Computed values

DFT-HSE06 gives Li4Hf2ZnIn5 (I4/mmm) an electronic density of states near the Fermi level (within about 0.4 eV) of 0.306 states/eV per atom and a formation energy referenced to the P4/mmm phases of Li2HfZn3 and Li2HfIn3 of -0.471 meV per atom.
DFT-PBEsol predicts that Ti2WAl3 (P2/m) has an electronic density of states near the Fermi level (within about 0.4 eV) of 0.600 states/eV per atom and a highest Γ-point phonon frequency of the simulation cell of 364.6 cm⁻¹.
DFT-PBEsol gives Sr8RuIr3 (Pm-3m) (+2% uniaxial strain along [111], other dimensions held) (remark: doubtful: the average over energy may be far from the value at the Fermi level itself, and can even change the other way) an electronic density of states near the Fermi level (within about 0.4 eV) of 0.744 states/eV per atom.
HSEsol gives NbTi5C6 (P-3m1) an electronic density of states near the Fermi level (within about 0.4 eV) of 0.162 states/eV per atom.
r²SCAN+SOC predicts that SnPb5SiC (I-4) has an electronic density of states near the Fermi level (within about 0.4 eV) of 0.199 states/eV per atom.
DFT (LDA) predicts that LaYC4 (Cmmm) has an electronic density of states near the Fermi level (within about 0.4 eV) of 0.316 states/eV per atom.
LDA+U gives Gd3ZrO (P-4m2) an electronic density of states near the Fermi level (within about 0.4 eV) of 0.934 states/eV per atom and a maximum site-projected spin moment of 6.979 μ_B.
rVV10 predicts that Zr2HfNbSe8 (C2/m) has an electronic density of states near the Fermi level (within about 0.4 eV) of 0.372 states/eV per atom.
DFT-HSE06 gives V2MoRuN2 (C2) an electronic density of states near the Fermi level (within about 0.4 eV) of 0.361 states/eV per atom.
AM05 predicts that In2AlN2Sb (P3m1) (remark: doubtful) has an electronic density of states near the Fermi level (within about 0.4 eV) of 0.185 states/eV per atom.
rMS-RPBEl gives NbVN2 (Pmm2) (1:1 superlattice) an electronic density of states near the Fermi level (within about 0.4 eV) of 0.170 states/eV per atom.
DFT-PBEsol gives ordered PdNi2Zn0.5Cd2.5 (I4/mmm) (under 3 GPa) an electronic density of states near the Fermi level (within about 0.4 eV) of 0.404 states/eV per atom.
DFT-r2SCAN gives L11 PdAg an electronic density of states near the Fermi level (within about 0.4 eV) of 0.454 states/eV per atom.
r²SCAN-L predicts that Ba2Ca2GaSn (P-1) has an electronic density of states near the Fermi level (within about 0.4 eV) of 0.782 states/eV per atom.
DFT-HSE06 predicts that TaNi2 (Cmmm) has an electronic density of states near the Fermi level (within about 0.4 eV) of 0.739 states/eV per atom.
DFT (LDA) predicts that ZrTaB4 (P6/mmm) (1:1 superlattice) has an electronic density of states near the Fermi level (within about 0.4 eV) of 0.219 states/eV per atom.
WC gives PdSi2 (Fm-3m) an electronic density of states near the Fermi level (within about 0.4 eV) of 0.302 states/eV per atom.
DFT-PBEsol predicts that SrCu2Si2 (Fmmm) has an electronic density of states near the Fermi level (within about 0.4 eV) of 0.333 states/eV per atom, a G_H of 61.70 GPa, an E_VRH of 152.1 GPa, a Poisson's ratio ν_H in the Hill approximation of 0.232, an aggregate compressional wave velocity V_P of 5.761 km s⁻¹ and a polycrystalline transverse sound velocity of 3.402 km s⁻¹.
DFT-r2SCAN predicts that Sc3HfZr2Ni6 (C2/m) (-1% biaxial strain in the (001) plane) has an electronic density of states near the Fermi level (within about 0.4 eV) of 0.783 states/eV per atom, an energy relative to the unstrained structure of 1.596 meV per atom and a half-trace of the in-plane stress tensor (compression negative) of -1.580 GPa.
DFT-PBEsol gives ZrCuGa (P-6m2) an electronic density of states near the Fermi level (within about 0.4 eV) of 0.492 states/eV per atom, a G_H of 81.60 GPa, an E_VRH of 203.6 GPa, a c11 of 248.6 GPa, a c12 of 94.58 GPa and a c13 of 87.29 GPa.
DFT-PBEsol predicts that SrCdIn (Imm2) has an electronic density of states near the Fermi level (within about 0.4 eV) of 0.446 states/eV per atom and a highest Γ-point phonon frequency of the simulation cell of 151.0 cm⁻¹.
r²SCAN+rVV10 predicts that Na2ScMnSe4 (P2/m) has an electronic density of states near the Fermi level (within about 0.4 eV) of 0.234 states/eV per atom, a spin polarization near E_F of 94.10 % and a maximum site-projected spin moment of 4.040 μ_B.
DFT (LDA) predicts that Zr6CN5 (P-3m1) has an electronic density of states near the Fermi level (within about 0.4 eV) of 0.297 states/eV per atom.
rev-vdW-DF2 gives Mg4Au4GaHg3 (P-43m) (remark: doubtful) an electronic density of states near the Fermi level (within about 0.4 eV) of 0.419 states/eV per atom.
r²SCAN+D3(BJ) predicts that ZrMoS4 (Pmmn) (+2.4% [100] uniaxial strain) has an electronic density of states near the Fermi level (within about 0.4 eV) of 0.556 states/eV per atom, an energy relative to the unstrained structure of 5.388 meV per atom and a uniaxial stress (tension positive) of 3.280 GPa.
r²SCAN+SOC gives Ca3LaFe4C4 (I4mm) (biaxially strained by -0.5% in the (100) plane) an electronic density of states near the Fermi level (within about 0.4 eV) of 0.713 states/eV per atom, an energy relative to the unstrained structure of 0.478 meV per atom and a half-trace of the in-plane stress tensor (compression negative) of -0.923 GPa.
DFT-r2SCAN predicts that Ca2PdPtGe6 (Amm2) has an electronic density of states near the Fermi level (within about 0.4 eV) of 0.311 states/eV per atom and a highest Γ-point phonon frequency of the simulation cell of 248.9 cm⁻¹.
DFT-HSE06 gives TaRu3Zn2 (P4/mmm) an electronic density of states near the Fermi level (within about 0.4 eV) of 0.487 states/eV per atom and a highest Γ-point phonon frequency of the simulation cell of 248.7 cm⁻¹.
DFT-PBEsol gives La3Y3Bi3Te2Se (Cm) an electronic density of states near the Fermi level (within about 0.4 eV) of 0.475 states/eV per atom, a G_H of 32.16 GPa, an E_VRH of 82.27 GPa, a highest Γ-point phonon frequency of the simulation cell of 162.8 cm⁻¹, a formation energy referenced to the R3m phases of LaYBiTe and LaYBiSe of 6.540 meV per atom and a Poisson's ratio ν_H in the Hill approximation of 0.279.
HSE03 gives ordered ZrTaSi0.25Ge0.75 (Amm2) an electronic density of states near the Fermi level (within about 0.4 eV) of 0.420 states/eV per atom.
HSEsol predicts that Ta3Nb2W (Cmmm) has an electronic density of states near the Fermi level (within about 0.4 eV) of 0.955 states/eV per atom, a highest Γ-point phonon frequency of the simulation cell of 210.0 cm⁻¹ and a formation energy referenced to the Cmmm phases of Nb5W and Ta5W of -2.304 meV per atom.
LAK predicts that Ba2LaPt3Sn3 (R32) has an electronic density of states near the Fermi level (within about 0.4 eV) of 0.667 states/eV per atom.